First-principles data

compound  symmetry  case  theory  cutoff frequency for 50% of the phonon heat transport in 100 nm grains [cm-1]  cutoff frequency for 90% of the phonon heat transport in 100 nm grains [cm-1]
GeSiSe3  #12  temperature: 300 K  r²SCAN+rVV10  67  139
ZnP2  Pna21  at 300 K  DFT-r2SCAN  73  158
Nd2SnS5  #55  temperature: 300 K  DFT-r2SCAN  74  149
beta-TeI  C2/m  at 300 K  r²SCAN+rVV10  37  128